Computed values

According to WC, TiAl2 [Cmmm] has a density of states within about 0.2 eV of the Fermi level of 0.449 states/eV per atom.

In experiments on unstrained CdS (zincblende, F-43m), the band gap is 2.4 eV (300 K, direct). At the HSE06@PBE level, cubic CdS [F-43m, no. 216] (-3% biaxial strain parallel to (111)) shows a theoretical smallest direct gap of 1.860 eV.

At the DFT (LDA) level, Ca3NAs [Pm-3m] shows a bulk modulus of 72 GPa.

At the revPBE level, Ni2 Pd1 Pt1 Si2 [P3m1, no. 156] shows a theoretical band gap of 0.0 eV.

At the DFT-r2SCAN level, Mn1 O9 Ru2 Sr3 [P63mc, no. 186] shows a net magnetic moment of 0.0 μB/atom.

At the MACE-MPA-0 (machine-learned potential) level, Mo5 N6 Ta1 [C2/m, no. 12] shows a volume of 10 Å³/atom.

According to DFT (LDA), S2 Te2 W1 Zr1 [P-6m2, no. 187] (+1.5% (0001) biaxial strain, out-of-plane dimension fixed) has a density of states within about 0.2 eV of the Fermi level of 0.394 states/eV per atom.

According to PBE+D3(BJ), CdZnSSe [Pmm2] has a mean electron effective mass of 0.11 m_e.

According to DFT-PBEsol, O5 Ta1 V1 [Cm, no. 8] has a mean distance from the V site to its 6 nearest neighbours of 1.929 Å.

According to MACE-MPA-0 (machine-learned potential), HfVO4 [I-4m2] has a lowest optical phonon at the zone centre (negative if imaginary) of -172.9 cm⁻¹.

At the HSE06@PBE level, Ba3 Br4 O2 Sr1 [Cm, no. 8] shows a theoretical band gap of 4.7 eV.

According to DFT-PBE, Cr5 Ni12 Tm2 [R-3m, no. 166] has a volume of 13 Å³/atom.